Computed values

[MACE-MPA-0+D3(BJ) (machine-learned potential)] c-TiS₂, Rh-for-Ti substitution, 1 out of 16: substitution energy E_sub = 2.99 eV
[r²SCAN] Mg3ZnO4 (Cm), Li substituting for Mg (site 1 of 3), 1 in 12: substitution energy E_sub = 3.92 eV
[r2SCAN+rVV10] monoclinic AgBi₂Se₃Cl (P2₁/m), I-for-Cl substitution, 1 out of 4 (remark: doubtful: it includes the strain energy of another functional's geometry): substitution energy E_sub = 0.91 eV
[PBEsol] tetragonal Ca₈Bi₅S (I4̄), In-for-Bi substitution (site 1 of 2), 1 out of 10: substitution energy E_sub = 1.48 eV